DFT results

| Crystal | System | Method | Remark | Result |
|---|---|---|---|---|
| an As vacancy with added F near the interface of Al2O3 on cation-terminated In0.5Ga0.5As(001) | 4.9 Å into the In0.5Ga0.5As from interface 1, the upper cation-terminated (001) face of In0.5Ga0.5As against Al2O3 | HISS | one site in one model; includes a wider rearrangement of the stack; the same calculation in HSE06 missed its lab check | (+2/0) charge transition level above the VBM of In$_{0.5}$Ga$_{0.5}$As 0.67 eV |
| In_P near the pseudomorphic In$_{0.5}$Ga$_{0.5}$As/InP(001) heterointerface | 5.2 Å into the InP from interface 1, at a site bonded to 4 In | HSE06 | one site in one model; one charge is only metastable; this method missed its lab check | (-1/-2) charge transition level above the VBM of In$_{0.5}$Ga$_{0.5}$As 0.88 eV; CTL (-1/-2) depth below the In$_{0.5}$Ga$_{0.5}$As CBM -0.36 eV; (-1/-2) charge transition level above the VBM of InP 1.34 eV; CTL (-1/-2) depth below the InP CBM -0.02 eV |